First-principles data

PET-MAD-S 1.6 (machine-learned potential) predicts that Hf6Co4Cu5Au (space group Amm2) (pressure: 16 GPa) has an average volume per atom of 14.0 Å³/atom.

MACE-MPA-0 (machine-learned potential) predicts that In2S3 (space group Cc) (-4.5% uniaxial strain along [010], other dimensions held) has a strain energy per atom of 8.056 meV atom⁻¹ and a uniaxial tensile stress (negative in compression) of -2.190 GPa.

LDA predicts that Ti2MnNi2CoAl2 (space group P-4m2) (cell parameters taken from Ti2MnRh2CoAl2) has a mean density of states in a window of roughly ±0.2 eV centred on EF of 0.686 states/eV per atom.

rev-vdW-DF2 gives PtZrSe3Te (space group Pm) a mean density of states in a window of roughly ±0.2 eV centred on EF of 0.220 states/eV per atom.

PET-OMat-S (machine-learned potential) gives LuHfTi2N4 (space group P2/m) an average volume per atom of 11.0 Å³/atom.

DD-PBE0 gives TlKS (space group Pnma) a computed band-gap energy of 2.17 eV.

PET-OMat-S (machine-learned potential) gives CoAgCu2Al6 (space group P3m1) an elastic stiffness constant C44 of 54.29 GPa, a Poisson's ratio (Hill) of 0.274, a longitudinal wave velocity of the polycrystalline aggregate of 6.067 km s⁻¹, a transverse acoustic velocity vT in polycrystalline form of 3.388 km s⁻¹ and a Debye temperature from elastic constants of 453.2 K.

PBEsol gives L21 MnFe2Si ((001)-plane biaxial strain: +2%, cell clamped out of plane) an orbital moment m_orb of the most strongly magnetic element of 0.017 Bohr magnetons, a strain energy per atom of 13.12 meV atom⁻¹ and a mean in-plane stress (negative in compression) of 9.844 GPa.

vdW-DF2 gives EuCuTeF (space group P4/nmm) a total magnetic moment per atom of 1.75 μ_B/atom.

optB88-vdW gives LaFe2Ga (space group P6_3/mmc) (nonmagnetic calculation) a mean density of states in a window of roughly ±0.4 eV centred on EF of 1.272 states/eV per atom.

r2SCAN gives La2Ni4ZnTl3 (space group P-4m2) a computed band-gap energy of 0.00 eV.

HSE03 predicts that SrMg5P4 (space group P-3m1) has a computed smallest valence-to-conduction band gap at the same k-point of 2.467 eV.